[r2SCAN] Ru2ZnO6 (space group No. 150): mean atomic volume = 10.2 Å^3/atom
[diffusion Monte Carlo on cohesion (with LDA's fixed nodes)] Mg2SiO4 (space group No. 164): DMC cohesive energy = 5.78 eV/atom
[r2SCAN] LiLaC2N4 (space group No. 11): mean atomic volume = 12.8 Å^3/atom
[r2SCAN] B19 TiPd (space group Pmma), (011) surface: specific surface energy = 1.81 J/m²